## tetragonal TiCaO3, -1% biaxial strain in the (001) plane
GGA-PBE results
lattice constant a: 5.355 Å
unit-cell parameter c: 7.880 Å
D_calc: 3.996 g/cm³
avg. NN distance rNN: 2.050 Å
d_min(Ca–first shell): 2.433 Å
maximum distance from Ca to its first-shell neighbors: 2.678 Å
experiment: unstrained TiCaO3 (Pnma): density 4 g/cm³; unstrained TiCaO3 (tetragonal, I4/mcm): a = 5.498, c = 7.783 Å (high-temperature phase, between 1498 and 1634 K)